- orthorhombic In2O3 in Pbcn, #60: DFT-r2SCAN longest distance from In to its first shell of neighbours 2.303 Å
- orthorhombic In2AlN3 in Cmc2_1, #36, uniaxial strain ∥ [010]: -1%: DFT-PBEsol longest distance from In to its first shell of neighbours 2.163 Å, mean transverse strain 0.299 %
- monoclinic In2AlPAs2 in Cm, #8, at 4.5 GPa: DFT (LDA) longest distance from In to its first shell of neighbours 2.565 Å, change in volume -5.577 %
- monoclinic In2GaSb3 in Pm, #6, uniaxial strain ∥ [001]: -3%: DFT-PBE longest distance from In to its first shell of neighbours 2.873 Å, mean transverse strain 0.798 %
- InGa3O6 in Cm, -1% uniaxial strain along [001]: DFT-PBE longest distance from In to its first shell of neighbours 2.061 Å, mean transverse strain 0.467 %
- orthorhombic PdNi6AgIn4 in Pmm2, #25, +2.25% isotropic strain within the (001) plane: DFT-PBE longest distance from In to its first shell of neighbours 3.060 Å, strain normal to the (001) plane -1.881 %
- monoclinic Ga2In2AsSb3 in Pm, #6, -1% isotropic strain within the (100) plane: DFT-r2SCAN longest distance from In to its first shell of neighbours 2.834 Å, strain normal to the (100) plane 0.529 %
- orthorhombic In3P2As in C222, #21: DFT-PBE longest distance from In to its first shell of neighbours 2.657 Å
- orthorhombic In2GaAsSb2 in Imm2, #44: DFT-r2SCAN longest distance from In to its first shell of neighbours 2.836 Å
- monoclinic InBAl2As4 in Pm, #6, uniaxial strain ∥ [100]: -2.4%: DFT (LDA) longest distance from In to its first shell of neighbours 2.553 Å, mean transverse strain 0.848 %
- orthorhombic InBr in Cmcm, #63, uniaxial strain ∥ [100]: -2%: rev-vdW-DF2 longest distance from In to its first shell of neighbours 3.841 Å, mean transverse strain 0.752 %
- orthorhombic YZnIn in Imma, #74: DFT-PBE longest distance from In to its first shell of neighbours 3.392 Å
- monoclinic In2AlGaMg2O8 in Pm, #6, uniaxial strain ∥ [001]: +1%: DFT-PBE longest distance from In to its first shell of neighbours 2.247 Å, mean transverse strain -0.296 %
- CuInBr4 in C2/m, at 0.5 GPa: PBE+D3(BJ) longest distance from In to its first shell of neighbours 2.749 Å, change in volume -2.404 %
- monoclinic In4NPAs2 in Cm, #8, +2% isotropic strain within the (001) plane: DFT-PBE longest distance from In to its first shell of neighbours 2.743 Å, strain normal to the (001) plane -2.024 %
- monoclinic In8P3As2Sb3 in Pm, #6, +1.5% isotropic strain within the (100) plane: DFT-PBEsol longest distance from In to its first shell of neighbours 2.839 Å, strain normal to the (100) plane -1.090 %